{"compound": "hydrogen-passivated Si₀.₅Ge₀.₅(100)-2×1 surface with a single H bonded to every dimer atom", "system": "etch step (*Ge)(*Si)(*SiH)Ge(OH) + H2O(g) → (*Ge)(*Si)Ge(OH)2 + *SiH2 (H2O breaking the Ge-Si dimer bond), Ge site, starting neighbours O 1.81 Å, Si 2.40 Å, Si 2.48 Å, Ge 2.45 Å, the 2.48 Å bond breaks, 1.22 nm² surface cell", "method": "r2SCAN+rVV10", "remark": "one random arrangement of the alloy", "Ge-O distance at the transition state (a bond that the reaction forms) [Å]": 2.13, "Si-H distance at the transition state (a bond that the reaction forms) [Å]": 2.31, "oxygen–hydrogen separation in the transition state for the bond that breaks [Å]": 1.00, "germanium–silicon separation in the transition state for the bond that breaks [Å]": 3.25}